Calculated properties

compound; case; theory; remark; result
heavily doped β-Ga₂O₃ (C2/m) in which Si occupies 2.5% of the Ga positions (N_Si = 9.5×10²⁰ cm⁻³); periodically repeated neutral dopants, site with 4 O neighbors, r2SCAN lattice constants of the pristine host, no SOC; LAK on r²SCAN geometries; not checked against measurements; free-electron density normalized to the dopant density (n/N_dop) 1
Ge (Fd-3m) doped with 1.56 at.% substitutional P (6.8×10²⁰ cm⁻³); non-SOC calculation, ordered array of neutral impurities, host at its undoped r2SCAN lattice constants, conduction band edge defined at L; HSE06 on r²SCAN geometries; not checked against measurements; free-electron density normalized to the dopant density (n/N_dop) 1
InGaZnO4 (R3m) with H on 2.78% of the O sites (1.4×10²¹ cm⁻³); crystal with Ga and Zn in separate layers, periodic array of neutral dopants, site beside 1 Ga and 3 Zn, at the undoped r2SCAN lattice, site symmetry m, no spin-orbit coupling; HSE06 on r²SCAN geometries; not checked against measurements; "free-electron density normalized to the dopant density (n/N_dop) 1; calculated EC − EV of the undoped host 2.995 eV"
monoclinic β-Ga₂O₃ (C2/m) with 5.56% of the O atoms replaced by Br (3.2×10²¹ cm⁻³); periodic array of neutral dopants, site beside 3 Ga (1 of them tetrahedral), at the undoped r2SCAN lattice, no spin-orbit coupling; DFT (r2SCAN); "not checked against measurements; forms that distort the whole host were lower"; free-electron density normalized to the dopant density (n/N_dop) 1
cubic In₂O₃ (space group Ia-3) in which F replaces 2.08% of the O atoms (9.5×10²⁰ cm⁻³); periodic dopants in charge state q = 0, undoped lattice parameters from r2SCAN, w/o SOC; TASK on r²SCAN geometries; not checked against measurements; free-electron density normalized to the dopant density (n/N_dop) 1
ZnO (P63mc) with F on 2.78% of the O sites (1.2×10²¹ cm⁻³); periodic array of neutral dopants, at the undoped r2SCAN lattice, no spin-orbit coupling; DFT (r2SCAN); not checked against measurements; free-electron density normalized to the dopant density (n/N_dop) 1
GaN in the P63mc structure containing 9.2×10²⁰ selenium impurities per cubic centimeter on 2.08% of the nitrogen lattice positions; periodic dopants in charge state q = 0, undoped lattice parameters from r2SCAN, w/o SOC; LAK on r²SCAN geometries; not checked against measurements; free-electron density normalized to the dopant density (n/N_dop) 1
SnO2 (P42/mnm) with Sb on 3.12% of the Sn sites (8.6×10²⁰ cm⁻³); periodic array of neutral dopants, at the undoped r2SCAN lattice, no spin-orbit coupling; TASK on r²SCAN geometries; not checked against measurements; free-electron density normalized to the dopant density (n/N_dop) 1
Ge (Fd-3m) doped with 0.781 at.% substitutional As (3.4×10²⁰ cm⁻³); non-SOC calculation, ordered array of neutral impurities, host at its undoped r2SCAN lattice constants, conduction band edge defined at L; HSE06 on r²SCAN geometries; not checked against measurements; free-electron density normalized to the dopant density (n/N_dop) 1
R3m phase of InGaZnO₄ with hafnium impurities occupying 6.25% of the gallium lattice sites (7.7×10²⁰ per cm³); crystalline, Ga and Zn in distinct layers, ordered neutral dopants, lattice constants fixed at pristine r2SCAN values, SOC neglected; TASK on r²SCAN geometries; not checked against measurements; free-electron density normalized to the dopant density (n/N_dop) 1
In2O3 (Ia-3) with W on 3.12% of the In sites (9.5×10²⁰ cm⁻³); periodic array of neutral dopants, site beside 6 O, at the undoped r2SCAN lattice, site symmetry 2, no spin-orbit coupling; HSE06 on r²SCAN geometries; "not checked against measurements; another form is close in energy, and other methods may prefer it; one dopant per cell can't show mixed charge states"; free-electron density normalized to the dopant density (n/N_dop) 1
R3m phase of InGaZnO₄ with niobium impurities occupying 6.25% of the gallium lattice sites (7.7×10²⁰ per cm³); Ga/Zn layer-ordered crystal, periodic neutral dopants on Cs sites, pristine r2SCAN cell, no SOC; TASK on r²SCAN geometries; "not checked against measurements; another form is close in energy, and other methods may prefer it; one dopant per cell can't show mixed charge states"; free-electron density normalized to the dopant density (n/N_dop) 1
In2O3 (Ia-3) with Ta on 3.12% of the In sites (9.5×10²⁰ cm⁻³); periodic array of neutral dopants, site beside 6 O, at the undoped r2SCAN lattice, site symmetry 2, no spin-orbit coupling; DFT (r2SCAN); "not checked against measurements; another form is close in energy, and other methods may prefer it"; free-electron density normalized to the dopant density (n/N_dop) 2
InP (F-43m) with Se on 3.7% of the P sites (7.3×10²⁰ cm⁻³); periodic array of neutral dopants, at the undoped r2SCAN+rVV10 lattice, no spin-orbit coupling; LAK on r²SCAN geometries; not checked against measurements; free-electron density normalized to the dopant density (n/N_dop) 1
P-doped 4H-SiC (P6₃mc, 3.0×10²¹ cm⁻³, 6.25% of Si sites substituted); neutral dopant in a periodic supercell, quasi-cubic site with 4 C neighbors, undoped r2SCAN lattice parameters, 3m site symmetry, without SOC; TASK on r²SCAN geometries; "not checked against measurements; another form is close in energy, and other methods may prefer it"; free-electron density normalized to the dopant density (n/N_dop) 1
R3m phase of InGaZnO₄ with tin impurities occupying 4% of the indium lattice sites (4.9×10²⁰ per cm³); crystalline, Ga and Zn in distinct layers, ordered neutral dopants, lattice constants fixed at pristine r2SCAN values, SOC neglected; LAK on r²SCAN geometries; not checked against measurements; free-electron density normalized to the dopant density (n/N_dop) 1
β-Ga2O3 (C2/m) with F on 2.78% of the O sites (1.6×10²¹ cm⁻³); periodic array of neutral dopants, site beside 3 Ga (1 of them tetrahedral), at the undoped r2SCAN lattice, site symmetry m, no spin-orbit coupling; TASK on r²SCAN geometries; "not checked against measurements; another form is close in energy, and other methods may prefer it"; free-electron density normalized to the dopant density (n/N_dop) 1
R3m phase of InGaZnO₄ with aluminum impurities occupying 6.25% of the zinc lattice sites (7.7×10²⁰ per cm³); crystalline, Ga and Zn in distinct layers, ordered neutral dopants, lattice constants fixed at pristine r2SCAN values, SOC neglected; LAK on r²SCAN geometries; not checked against measurements; free-electron density normalized to the dopant density (n/N_dop) 1
arsenic-doped Si₃Ge (P-4m2) containing 7.5×10²⁰ cm⁻³ of substitutional As_Si (2.08% of that sublattice); ordered alloy, periodic array of neutral dopants, site beside 2 Si and 2 Ge, at the undoped r2SCAN lattice, site symmetry mm2, no spin-orbit coupling; DFT (r2SCAN); "not checked against measurements; another form is close in energy, and other methods may prefer it"; free-electron density normalized to the dopant density (n/N_dop) 1
GaAs (F-43m) with S replacing 3.7% of the As atoms (8.1×10²⁰ cm⁻³); periodic dopants in charge state q = 0, undoped lattice parameters from r2SCAN, w/o SOC; LAK on r²SCAN geometries; not checked against measurements; free-electron density normalized to the dopant density (n/N_dop) 1
In₂O₃ (Ia-3) doped on O sites at an atomic ratio Cl/(Cl + O) = 4.17% (1.9×10²¹ cm⁻³); periodic dopants in charge state q = 0, undoped lattice parameters from r2SCAN, w/o SOC; TASK on r²SCAN geometries; not checked against measurements; free-electron density normalized to the dopant density (n/N_dop) 1
tellurium-doped Si₃Ge (P-4m2) containing 7.5×10²⁰ cm⁻³ of substitutional Te_Si (2.08% of that sublattice); ordered alloy, periodic array of neutral dopants, site beside 2 Si and 2 Ge, at the undoped r2SCAN lattice, site symmetry mm2, no spin-orbit coupling; TASK on r²SCAN geometries; "not checked against measurements; another form is close in energy, and other methods may prefer it"; free-electron density normalized to the dopant density (n/N_dop) 2
4H-SiC (space group P6₃mc) with 0.781% of the C atoms replaced by N (3.8×10²⁰ cm⁻³); periodically repeated neutral dopants, h site coordinated by 4 Si, r2SCAN lattice constants of the pristine host, site symmetry 3m, no SOC; LAK on r²SCAN geometries; "not checked against measurements; another form is close in energy, and other methods may prefer it"; free-electron density normalized to the dopant density (n/N_dop) 1
Ge (Fd-3m) with Sb on 3.12% of the Ge sites (1.4×10²¹ cm⁻³); periodic array of neutral dopants, at the undoped r2SCAN lattice, no spin-orbit coupling, conduction band edge taken at L; DFT (r2SCAN); not checked against measurements; free-electron density normalized to the dopant density (n/N_dop) 1